Calculated properties

We ran r2SCAN+rVV10 on CsSrAsSe$_4$ (space group No. 19) and found that its formation energy is -1.1 eV/atom.
We ran r²SCAN on BaLa4Ti4O15 (space group P-3c1) and found that its formation energy is -3.6 eV/atom.
We ran r²SCAN on PaC (space group P63/mmc) and found that its formation energy is -0.5 eV/atom.
We ran r2SCAN+rVV10 on GaPO$_3$ClF (space group No. 143) and found that its formation energy is -2.2 eV/atom.